| crystal | symmetry | system | measured | method | remark | computed bandgap energy [eV] |
|---|---|---|---|---|---|---|
| AgAuS2 | C2/m | - | - | HSE06+D3(BJ) | doubtful | 0.60 |
| MgTiNiCu | F-43m | - | - | HSE | - | 0.00 |
| rock-salt CdO | - | under uniaxial strain of -2.4% in the [001] direction, other dimensions fixed | unstrained CdO (Fm-3m): optical gap 2.5 eV (direct) | HSE | - | 0.89 |
| InBN2 | P-4m2 | uniaxial strain ∥ [001]: +1.5% | - | LDA+SOC | - | 0.70 |
| Zr2N | Pnnm | - | - | vdW-DF | - | 0.00 |
| In3Al2PAs4 | R3m | - | - | WC | - | 0.53 |
| CsGeSbBr6 | P312 | - | - | GGA-PBEsol | - | 2.60 |
| AgAlSe2 | R-3m | - | AgAlSe2 (chalcopyrite, I-42d): band gap 2.55 eV | GGA-PBEsol | - | 0.89 |